At the dielectric-dependent r2SCAN hybrid on r2SCAN geometries level, iron on the silicon sublattice at the Si core of a basal 90° Shockley partial in SiC (P63mc, #186) (4H polytype, Burgers vector 1/3⟨1-100⟩, line along ⟨11-20⟩, glide plane (0001), core structure: glide set, with the double-period reconstruction, one defect per 12.3 Å of line) (remark: the same calculation in r2SCAN missed its lab check in Si) shows a segregation energy from the bulk (charge state -1) to the dislocation core (charge state 0), Fermi level at mid-gap, sign chosen so that positive means attraction of 1.31 eV.
According to dielectric-dependent r2SCAN hybrid on r2SCAN geometries, Cr substituting for Si at the interstitial-type Frank partial in Si (Fd-3m, #227) (Burgers vector 1/3⟨111⟩, line along ⟨110⟩, fault plane (111), core structure: 5/7 ring, with every atom fourfold, one defect per 15.4 Å of line) (remark: the same calculation in r2SCAN missed its lab check) has an Eb to the dislocation (q = 0, Eb > 0 attractive) of 1.58 eV.
At the r2SCAN level, P-core undissociated 60° dislocation with Ni on the In site, in InP (F-43m, #216) (Burgers vector 1/2⟨110⟩, line along ⟨110⟩, glide plane (111), core structure: glide set, with a 5/7 ring and a single period, one defect per 16.7 Å of line) (remark: this method missed its lab check in Si; includes the potential of a charged line, which depends on the cell) shows a dislocation binding energy (positive = attractive), EF at 63% of the gap above the VBM, charge +1 at the core and -1 in the bulk of 0.80 eV and an Eb to the dislocation (q = -1, Eb > 0 attractive) of 0.21 eV.
According to dielectric-dependent r2SCAN hybrid on r2SCAN geometries, arsenic on the gallium sublattice at the Ga core of an undissociated 60° perfect dislocation in GaAs (F-43m, #216) (Burgers vector 1/2⟨110⟩, line along ⟨110⟩, glide plane (111), core structure: glide set, with a 5/7 ring and a single period, one defect per 16.0 Å of line) (remark: the same calculation in r2SCAN missed its lab check in Si) has a segregation energy from the bulk (charge state +1) to the dislocation core (charge state 0), Fermi level at mid-gap, sign chosen so that positive means attraction of 2.40 eV.